Computed values

rev-vdW-DF2 gives Ta(NH3)Cp(CO) adsorbed on N-terminated ε-TaN(10-11) a longest Ta–C bond in the adsorbed species of 2.48 Å, a r(C–O) within the adsorbate of 1.35 Å and a r(Ta–N) within the adsorbate of 2.30 Å. rev-vdW-DF2 gives Ta(CH3)3Cl2 adsorbed on Si-terminated TaSi2(10-12) a longest Ta–C bond in the adsorbed species of 2.64 Å, a r(Ta–H) within the adsorbate of 2.25 Å, a r(C–H) within the adsorbate of 1.15 Å and a longest Ta–Cl bond in the adsorbed species of 2.56 Å.